Computed values

Compound & Symmetry & Functional & Powder average of the second-order non-linear coefficient d at zero frequency [pm/V] & Maximum co-polarised NLO coefficient d in the static limit [pm/V] \\
\hline
KPS2 & Cc & r2SCAN, static, by perturbation theory & 5.48 & 9.96 \\
γ-GaSe & - & r2SCAN, static, by perturbation theory & 21.12 & 30.61 \\
Bi1 O8 Sb1 V2 & C2 & r2SCAN, static, by perturbation theory & 6.31 & 10.78 \\
Bi1 P2 Se6 Tl1 & P2$_1$ & r2SCAN, static, by perturbation theory & 45.50 & 102.63 \\